crystal  space group  method  density [g/cm³]  energy above competing phases [meV/atom]  cohesive energy [eV/atom]
Cd₂Zn₂TeSe₃  C2  r2SCAN+rVV10  5.62  25  2.78